Calculated properties

[PBEsol] Si: silicon with 1 As and 1 B added, and 3 Si removed, structure e0d83f: net change in energy since the start = -0.27 eV